First-principles data

PBEsol on rescaled r2SCAN geometries predicts that a self-supporting film (orientation (001), thickness 1.76 nm) of AsTa (space group I41md) (Ta-terminated upper face, dissimilar lower face, 12 atomic layers, 300 K, current flow along the in-plane <100> axis of lower conductance) (remark: not checked against measurements) has a conductance per unit width in the ballistic limit (Fermi energy shifted by -0.2 eV) of 9.11 G₀/nm, a conductance per unit width in the ballistic limit (Fermi energy shifted by -0.1 eV) of 8.78 G₀/nm, a conductance per unit width in the ballistic limit (Fermi energy shifted by +0.1 eV) of 5.73 G₀/nm and a conductance per unit width in the ballistic limit (Fermi energy shifted by +0.2 eV) of 4.26 G₀/nm.